a-SiO2 functionalized with OH at 4.1 groups/nm², C atom (in C2H5; bonded to 2 H and C, and to Si of the surface) of reacted AlEt3 (split into C4H10Al (on O) and C2H5 (on Si)), at a coverage of 0.69/nm²
functional: r2SCAN+rVV10
remark: one small patch, and a learned potential made the glass; the surface is metastable, as it has a lower form; other products may be lower
d_min(C–H): 1.09 Å
d_max(C–H): 1.11 Å
C–C bond length: 1.52 Å
C(adsorbate)-Si(surface) bond distance: 1.85 Å
perpendicular height above the outermost heavy atom of the adsorbate-free substrate: -1.9 Å